First-principles data

crystal, space group, system, theory, remark, substitutional energy [eV]
nickel germanide, No. 129, "nickel-site platinum, 1 of 16 replaced", r2SCAN+rVV10, doubtful: it includes the strain energy of another functional's geometry, -0.2